InSr₃P [C2/m] by r²SCAN+rVV10 → theoretical band gap 0.00 eV